Task: estimate the r2SCAN result for TaWCr2C4 in C2/m (on the lattice of TaWV2C4).
Answer: D(E) averaged from about 0.2 eV below to about 0.2 eV above E_F 0.392 states/eV per atom, spin polarization near the Fermi level 17.26 % and largest local spin magnetic moment μ_spin 2.273 μB

Q: What does MN12-SX give for Ba2Pd4Zn3Ga in P-4m2?
A: The D(E) averaged from about 0.2 eV below to about 0.2 eV above E_F is 0.376 states/eV per atom.

Q: What does r2SCAN give for tetragonal Co2GeRu2Si in P4mm (with the lattice vectors of Co2Ni2GeSi)?
A: The D(E) averaged from about 0.2 eV below to about 0.2 eV above E_F is 1.221 states/eV per atom, the c11 is 448.4 GPa, the c12 is 383.8 GPa, the c13 is 292.5 GPa, the c33 is 554.7 GPa and the c44 is -5908 GPa.

Task: estimate the r2SCAN result for MnP-type GeNi (+3.6% shear, axes [100] and [001]).
Answer: D(E) averaged from about 0.2 eV below to about 0.2 eV above E_F 0.303 states/eV per atom, strain energy E_s 6.287 meV per atom and stress in shear 4.207 GPa

Task: estimate the SCAN result for cubic AlIrMgRh in F-43m ((001) plane strained biaxially by +1%).
Answer: D(E) averaged from about 0.2 eV below to about 0.2 eV above E_F 0.242 states/eV per atom, ⟨v_F⟩ 10.27 10⁵ m/s, strain energy E_s 3.132 meV per atom and avg. in-plane stress (+ = tension) 3.934 GPa

Task: estimate the MVS result for trigonal As2Au2BaPb in P-3m1 ((11-20) in-plane biaxial strain of +1.6%, no out-of-plane cell relaxation).
Answer: D(E) averaged from about 0.2 eV below to about 0.2 eV above E_F 0.129 states/eV per atom

Task: estimate the PBEsol result for tetragonal AgAu8 in I4/mmm (+1% uniaxial strain parallel to [110]) (remark: doubtful).
Answer: D(E) averaged from about 0.2 eV below to about 0.2 eV above E_F 0.252 states/eV per atom

Q: What does r2SCAN give for trigonal SeSnZn in P3m1?
A: The D(E) averaged from about 0.2 eV below to about 0.2 eV above E_F is 0.328 states/eV per atom and the ⟨v_F⟩ is 8.497 10⁵ m/s.

Task: estimate the r2SCAN+rVV10 result for monoclinic PtS3SeV in Pm (with the lattice vectors of SnPtS3Se).
Answer: D(E) averaged from about 0.2 eV below to about 0.2 eV above E_F 0.496 states/eV per atom, spin polarization near the Fermi level 60.52 % and largest local spin magnetic moment μ_spin 1.437 μB

Q: What does BLYP give for tetragonal CFeLaN in P4/nmm (at 20 gigapascals)?
A: The D(E) averaged from about 0.2 eV below to about 0.2 eV above E_F is 0.366 states/eV per atom.

Task: estimate the PBEsol result for tetragonal Ba2N5Zr2 in P4/mmm.
Answer: D(E) averaged from about 0.2 eV below to about 0.2 eV above E_F 0.663 states/eV per atom, isotropic shear modulus μ (Hill approximation) 38.69 GPa, Young's modulus E in the Hill approximation 103.9 GPa, c11 181.9 GPa, c12 97.19 GPa and c13 77.93 GPa

Task: estimate the LDA result for trigonal PtSe6TiV in P3m1.
Answer: D(E) averaged from about 0.2 eV below to about 0.2 eV above E_F 0.430 states/eV per atom, spin polarization near the Fermi level 39.32 % and largest local spin magnetic moment μ_spin 1.138 μB

Q: What does HSE12s give for monoclinic CoGe in C2/m?
A: The D(E) averaged from about 0.2 eV below to about 0.2 eV above E_F is 0.292 states/eV per atom.

Q: What does v2-sregTM give for tetragonal AlCu2Ti in P4/mmm?
A: The D(E) averaged from about 0.2 eV below to about 0.2 eV above E_F is 0.532 states/eV per atom, the ⟨v_F⟩ is 5.358 10⁵ m/s, the spin polarization near the Fermi level is 12.15 % and the largest local spin magnetic moment μ_spin is 0.615 μB.

Task: estimate the r2SCAN result for trigonal Al2Ru7 in P-3m1.
Answer: D(E) averaged from about 0.2 eV below to about 0.2 eV above E_F 0.777 states/eV per atom, spin polarization near the Fermi level 1.45 % and largest local spin magnetic moment μ_spin 1.770 μB

Q: What does r2SCAN+rVV10 give for trigonal S5SeV3 in P3m1?
A: The D(E) averaged from about 0.2 eV below to about 0.2 eV above E_F is 0.251 states/eV per atom, the spin polarization near the Fermi level is -69.34 % and the largest local spin magnetic moment μ_spin is 1.007 μB.

Task: estimate the r2SCAN result for monoclinic Al5Cu3 in C2/m.
Answer: D(E) averaged from about 0.2 eV below to about 0.2 eV above E_F 0.310 states/eV per atom

Q: What does vdW-DF-cx give for HfRh5 in Cmmm (+3% biaxial strain in the (100) plane)?
A: The D(E) averaged from about 0.2 eV below to about 0.2 eV above E_F is 1.186 states/eV per atom.

Q: What does r2SCAN+rVV10 give for tetragonal KO6Ru2Sc in P4/mmm?
A: The D(E) averaged from about 0.2 eV below to about 0.2 eV above E_F is 0.509 states/eV per atom.

Task: estimate the r2SCAN+SOC result for a 2D sheet of MoReS4.
Answer: D(E) averaged from about 0.2 eV below to about 0.2 eV above E_F 0.560 states/eV per atom

Q: What does MS0 give for orthorhombic Au6BiCd in Pmm2?
A: The D(E) averaged from about 0.2 eV below to about 0.2 eV above E_F is 0.231 states/eV per atom.

Task: estimate the SOGGA result for CoFe3Ni4 in P4/mmm (+4.5% shear strain between [100] and [001]).
Answer: D(E) averaged from about 0.2 eV below to about 0.2 eV above E_F 0.756 states/eV per atom, spin polarization near the Fermi level -45.58 % and largest local spin magnetic moment μ_spin 2.524 μB

Task: estimate the OFR2 result for trigonal V5W4 in P-3m1.
Answer: D(E) averaged from about 0.2 eV below to about 0.2 eV above E_F 0.988 states/eV per atom

Q: What does HSE06 give for AsTe in Fm-3m (-0.5% uniaxial strain along [001])?
A: The D(E) averaged from about 0.2 eV below to about 0.2 eV above E_F is 0.466 states/eV per atom, the ⟨v_F⟩ is 16.46 10⁵ m/s, the strain energy E_s is 0.120 meV per atom and the uniaxial stress (+ tensile, − compressive) is -0.539 GPa.